{"formula": "glassy Si0.42Sr0.34Al0.24O1.54", "xc": "r2SCAN", "remark": "a learned potential made the glass", "formation energy [eV/atom]": -3.131}
{"formula": "glassy silicon aluminum yttrium oxynitride (Si0.44Al0.3Y0.26O1.188N0.355)", "xc": "r2SCAN", "remark": "a learned potential made the glass", "formation energy [eV/atom]": -2.747}
{"formula": "glassy La0.51Si0.49O1.75", "xc": "r2SCAN", "remark": "a learned potential made the glass", "formation energy [eV/atom]": -3.369}
{"formula": "glassy silicon yttrium oxynitride (Si0.82Y0.18O1.51N0.267)", "xc": "r2SCAN", "remark": "a learned potential made the glass", "formation energy [eV/atom]": -2.732}
{"formula": "glassy Se0.7Si0.17Ga0.13", "xc": "r²SCAN+D3", "remark": "a learned potential made the glass", "formation energy [eV/atom]": -0.364}
{"formula": "glassy S0.67Ga0.13Ge0.12Si0.08", "xc": "r²SCAN+D3", "remark": "a learned potential made the glass", "formation energy [eV/atom]": -0.456}
{"formula": "glassy lanthanum silicon oxynitride (La0.56Si0.44O1.106N0.409)", "xc": "r2SCAN", "remark": "a learned potential made the glass", "formation energy [eV/atom]": -2.841}
{"formula": "amorphous Si57Sc29Y8Al6 oxide", "xc": "r2SCAN", "remark": "a learned potential made the glass", "formation energy [eV/atom]": -3.192}
{"formula": "glassy La0.51Al0.37Si0.12O1.56", "xc": "r2SCAN", "remark": "a learned potential made the glass", "formation energy [eV/atom]": -3.419}
{"formula": "glassy silicon titanium oxynitride (Si0.94Ti0.06O1.66N0.226)", "xc": "r2SCAN", "remark": "a learned potential made the glass", "formation energy [eV/atom]": -2.648}
{"formula": "glassy silicon tantalum oxynitride (Si0.95Ta0.05O1.35N0.45)", "xc": "r2SCAN", "remark": "a learned potential made the glass", "formation energy [eV/atom]": -2.349}
{"formula": "glassy Si0.51Al0.39Ti0.1O1.8", "xc": "r2SCAN", "remark": "a learned potential made the glass", "formation energy [eV/atom]": -2.987}
{"formula": "glassy silicon magnesium oxynitride (Si0.72Mg0.28O1.23N0.327)", "xc": "r2SCAN", "remark": "a learned potential made the glass", "formation energy [eV/atom]": -2.476}
{"formula": "glassy Si0.53Al0.39Ti0.08O1.8", "xc": "r2SCAN", "remark": "a learned potential made the glass", "formation energy [eV/atom]": -2.985}
{"formula": "glassy S0.73Si0.18Ge0.09", "xc": "r²SCAN+D3", "remark": "a learned potential made the glass", "formation energy [eV/atom]": -0.421}
{"formula": "glassy Si0.6Mg0.4O1.6", "xc": "r2SCAN", "remark": "a learned potential made the glass", "formation energy [eV/atom]": -2.919}